Simulation summary

PET-MAD-S 1.6 (machine-learned potential) gives Sn4Hg2Se2STe3 in Pm a GH of 13.05 GPa, an E_Hill of 35.17 GPa, a highest Γ-point phonon frequency of the simulation cell of 263.9 cm^-1, a mixing enthalpy with respect to Pm Sn4Hg2S3Te3 and Pm Sn4Hg2Se3Te3 of -1.344 meV atom⁻¹, a Hill-averaged Poisson ratio of 0.347 and a longitudinal sound speed in the polycrystalline material of 2.937 km s⁻¹.
HSEsol predicts that a sheet of Ca2MnI6 in P-31m (layer number N = 1) has an electron affinity (EA) of 2.88 eV.
r2SCAN+rVV10 gives the Cd_Mg defect in CaMgAg5 in I-4m2 (sublattice concentration 1/4) a density of states within about 0.4 eV of the Fermi energy of 0.342 states/eV per atom.
DFT (PBEsol) predicts that the Zr_Mg[0] defect (site 1 of 3) in Mg3ZrIr4 in P4/mmm (pure-element reservoirs, 32-atom supercell) has an E_f of -1.93 eV.
HSE06 hybrid DFT predicts that a (10-10) film of Ti2NiAl3 (approximately 9 Å thick, indexed in the unit cell of the ordered structure) has a magnetic moment of 0.47 Bohr magnetons per atom.
r2SCAN meta-GGA predicts that the Br_S defect (site 1 of 2) in Pb2SSe in Pmmm (sublattice concentration 1/6) has a calculated ε(lowest unoccupied) − ε(highest occupied) of 0.000 eV.
HSE06 hybrid DFT predicts that SrTcO3 in C2/m (remark: doubtful: it includes the strain energy of another functional's geometry) has a formation energy from the elements of -2.09 eV per atom.
DFT (PBEsol) gives a neutral O interstitial in Mg3Y3IrCuZn in P3 (27-atom cell, from the pure elements) an E_f of -4.38 eV.
DFT-LDA gives Ti3Sn in I4/mmm a density of states within about 0.2 eV of the Fermi energy of 1.158 states/eV per atom and an average electron speed at the Fermi level of 2.203 10⁵ m/s.
HSE06 hybrid DFT predicts that the Ti_Mo defect (site 1 of 2) in α-nickel molybdate (sublattice concentration 1/4) has an energy of substitution of 0.90 eV.
PET-OMat-S+D3(BJ) (machine-learned potential) gives the Sb_Se defect in Cu2CdSiS2Se2 in Fmm2 (sublattice concentration 1/8) an energy of substitution of 1.77 eV.
AM05 gives Bi substituting for Mn in tau-MnAl in P4/mmm (1 in 16) a density of states within about 0.4 eV of the Fermi energy of 0.630 states/eV per atom, an electron spin polarization in an energy window around EF of -33.65 %, a total spin moment per cell of 36.57 Bohr magnetons and a maximum spin magnetic moment on a single atom of 2.660 Bohr magnetons.